Computed values

Task: estimate the r²SCAN result for Ir2Ni (P-3m1) (uniaxially strained by +1% along [11-20]) (remark: without LO-TO splitting).
Answer: top zone-centre optical mode 264 1/cm

Task: estimate the r2SCAN+rVV10 result for W2InGaO8 (Imm2) (remark: doubtful: a missing or small moment may come from starting with too little spin, or none).
Answer: density of electronic states g(E) within roughly 0.4 eV on either side of the Fermi level 0.440 states/eV per atom

Task: estimate the PET-OMat-S (machine-learned potential) result for Pd2In3 (P-3m1) ((0001) biaxial strain, ε = -2.4%).
Answer: min. optical phonon freq. at Γ (imag. as negative) 83.08 1/cm

Q: What does rVV10 give for HfW2S6 (P-31m)?
A: The formation energy from the elements is -0.92 eV per atom.